First-principles data

Formula  Space group  Case  Method  Result
2H-MoTe2  P63/mmc, hexagonal  +3% shear strain between [1-100] and [0001]  r2SCAN+rVV10  frequency of the lowest Γ-point optical mode (negative values denote imaginary frequencies) 21.30 1/cm
tetragonal Au5Cu  P4/mmm, tetragonal  -  PET-OMat-S (machine-learned potential)  ΔHf 0.0 eV/atom